Calculated properties

compound; symmetry; system; functional; result
NbFe4Pt5; P4/mmm; -; PBEsol; "electronic density of states near the Fermi level (within about 0.2 eV) 0.683 states/eV per atom; spin polarization near the Fermi level -19.06 %; modulus of rigidity (Hill average) 108.7 GPa; Hill-averaged Young's modulus 282.0 GPa; second-order elastic constant C11 421.5 GPa; second-order elastic constant C12 86.05 GPa"
TaPt2; -; (001)-oriented film, thickness ≈ 10 Å, Ag substituted for the outermost Pt; optB86b-vdW; electronic density of states near the Fermi level (within about 0.2 eV) 0.743 states/eV per atom
Hf2CBi; P6_3/mmc; -; AM05; electronic density of states near the Fermi level (within about 0.2 eV) 0.432 states/eV per atom
CoPd; -; (0001)-oriented film, ~8 Å slab cut parallel to the {111} planes of the cubic parent structure; r2SCAN; "electronic density of states near the Fermi level (within about 0.2 eV) 0.808 states/eV per atom; spin polarization near the Fermi level -53.37 %; largest local spin magnetic moment μ_spin 2.044 Bohr magnetons"